Task: estimate the ωB97X-D3(BJ) result for the AlH(CH3)2·CH3CH(CH3)OH reactant complex preceding gas-phase protolysis to AlH(CH3CH(CH3)O)(CH3) + CH4 (singlet).
Answer: Al-C distance (bond that the reaction breaks) 1.98 Å, Al-C Mayer bond order (bond that the reaction breaks) 1.01, H-O distance (bond that the reaction breaks) 0.97 Å, H-O Mayer bond order (bond that the reaction breaks) 0.93, Al-O distance (bond that the reaction forms) 2.01 Å and Al-O Mayer bond order (bond that the reaction forms) 0.42

Q: What does ωB97X-D3(BJ) give for the transition state of the gas-phase ligand exchange AlH2(CH3) + SiH4 → AlH3 + SiH3CH3 (singlet path)?
A: The Al-C distance (breaking bond) is 2.08 Å, the Al-C Mayer bond order (breaking bond) is 0.62, the Si-H distance (breaking bond) is 1.69 Å, the Si-H Mayer bond order (breaking bond) is 0.44, the Al-H distance (forming bond) is 1.66 Å and the Al-H Mayer bond order (forming bond) is 0.46.

Task: estimate the ωB97X-D3(BJ) result for the BH2CH3···AlH2(CH3) product complex formed by gas-phase ligand exchange between BH(CH3)2 and AlH3 (singlet).
Answer: Al-C distance (bond that the reaction forms) 1.94 Å and Al-C Mayer bond order (bond that the reaction forms) 1.12

Q: What does ωB97X-D3(BJ) give for the reactant complex of the gas-phase ligand exchange Ti(CH3)Cl3 + Al(N(CH3)2)3 → Ti(N(CH3)2)Cl3 + Al(N(CH3)2)2(CH3) (singlet)?
A: The Al-C distance (bond that the reaction forms) is 3.84 Å and the Al-C Mayer bond order (bond that the reaction forms) is 0.00.